{"formula": "BaSr2Tl3S3Cl3", "sg": "Cm", "case": "+2% biaxial strain in the (001) plane, other dimensions held", "xc": "DFT-PBEsol", "softest optical mode frequency at q = 0 (negative if unstable) [cm^-1]": 41.38, "mean high-frequency relative permittivity": 4.505, "n_avg (long-wavelength limit, mean over directions)": 2.122}
{"formula": "Pt4GaSn", "sg": "P4/mmm, tetragonal", "xc": "HSE12s+SOC", "cell volume per atom [Å³ per atom]": 17.7}
{"formula": "SrAuIn2Ge", "sg": "I4mm, tetragonal", "xc": "rVV10", "ΔE_f [eV per atom]": -0.45}
{"formula": "LaGaSe2", "sg": "P21/m, monoclinic", "xc": "PET-OMAD-S (machine-learned potential)", "remark": "without LO-TO splitting", "ω_max(Γ) [cm^-1]": 204}
{"formula": "K2NaLiZn2Se4", "sg": "C222, orthorhombic", "xc": "PET-OMAD-S (machine-learned potential)", "ΔE_f [eV per atom]": -0.96}
{"formula": "CaLa2InN", "sg": "P4/mmm, tetragonal", "xc": "DFT-PBEsol", "remark": "doubtful", "ω_p ∥ c [eV]": 2.188}
{"formula": "Y6Ge2TeSe3", "sg": "C2", "xc": "DFT-HSE06", "cell volume per atom [Å³ per atom]": 25.3}
{"formula": "Eu2Bi3", "sg": "Immm", "xc": "PET-OMat-S (machine-learned potential)", "modulus of rigidity (Hill average) [GPa]": 20.72, "aggregate Young's modulus Y (VRH) [GPa]": 52.44, "Poisson's ratio (Voigt–Reuss–Hill average)": 0.265, "aggregate compressional wave velocity V_P [km/s]": 2.687, "polycrystalline transverse sound velocity [km/s]": 1.519, "Debye temperature from elastic constants [K]": 154.6}
{"formula": "ordered Hf0.5Zr0.5Mn2", "sg": "F-43m, cubic", "case": "+1% strain along [110], no Poisson relaxation", "xc": "DFT-HSE06", "remark": "doubtful", "energy relative to the unstrained structure [meV/atom]": 1.040, "uniaxial normal stress (compression negative) [GPa]": 1.758}
{"formula": "NbVF6", "sg": "I4/mmm, tetragonal", "xc": "DFT-HSE06", "remark": "doubtful", "theoretical bandgap energy [eV]": 2.21}
{"formula": "Ti4Ru3Ag", "sg": "Pmmm, orthorhombic", "xc": "PET-OMat-S (machine-learned potential)", "modulus of rigidity (Hill average) [GPa]": 56.01, "aggregate Young's modulus Y (VRH) [GPa]": 152.0, "Poisson's ratio (Voigt–Reuss–Hill average)": 0.357, "aggregate compressional wave velocity V_P [km/s]": 5.536, "polycrystalline transverse sound velocity [km/s]": 2.612, "Debye temperature from elastic constants [K]": 353.0}
{"formula": "TaTiHfNb3Si4", "sg": "Pm, monoclinic", "xc": "PET-OMat-S (machine-learned potential)", "bulk modulus B_0 [GPa]": 176}